First-principles data

Formula	Space group	Case	Method	Remark	top zone-centre optical mode [cm^-1]
PtAg2Cu3	P2/m	-	r2SCAN meta-GGA	without LO-TO splitting	226
VS	Pnma	+0.75% shear strain between [001] and [100]	r2SCAN meta-GGA	without LO-TO splitting	408
Sc6WO12	R-3	+5.4% shear strain between [1-100] and [0001]	HSE06 hybrid DFT	without LO-TO splitting	864
PtCa4	Pm-3m	-	HSE06 hybrid DFT	without LO-TO splitting	208
InHHfF6	P1	-	GGA-PBEsol	without LO-TO splitting	1576
HfPdGe	P-6m2	-	PET-OMat-S (machine-learned potential)	without LO-TO splitting	234
Ti2AlSi	P4/mmm	-	r2SCAN meta-GGA	without LO-TO splitting	361
TiVB2	Amm2	at 10 GPa	HSE06 hybrid DFT	without LO-TO splitting	837
AlGaIn4P6	P3m1	-	GGA-PBEsol	without LO-TO splitting	432
ZnTiGe	P-6m2	-	SevenNet-l3i5 (machine-learned potential)	without LO-TO splitting	262
NaGeCl3	R3c	+1.5% biaxial strain in the (0001) plane	GAM	without LO-TO splitting	280
ScKC2O6	R-3	-	vdW-DF2	without LO-TO splitting	1310
PbKCsF6	P3m1	-1% biaxial strain in the (0001) plane	r2SCAN meta-GGA	without LO-TO splitting	509
Ga2MgSe2Te2	C2	-	MACE-MPA-0 (machine-learned potential)	without LO-TO splitting	238
Ca2La4Sn2ON	I4/mmm	-	GGA-PBEsol	without LO-TO splitting	355
ordered In0.6Ga0.4P0.8Sb0.2	R3m	-	GGA-PBEsol	without LO-TO splitting	349